Calculated properties

Within r²SCAN+U, LiCoMn3O8 [P213, no. 198] is found to have a density of 4.56 g/cm³ and an E_hull (compound itself excluded from the hull) of 25 meV/atom.
Ni2Pd7Te [C2/m, no. 12] was studied in r²SCAN, where its density equals 10.99 g/cm³, its E_hull (compound itself excluded from the hull) equals 79 meV/atom, its cohesive energy per atom equals 4.08 eV atom⁻¹ and its total density of states (TDOS) at E_F equals 0.64 per eV per atom.